Computed values

## InMnVF6 (indium manganese vanadium fluoride) (P312)
PBEsol+U results
net magnetization: 0.8 μB per atom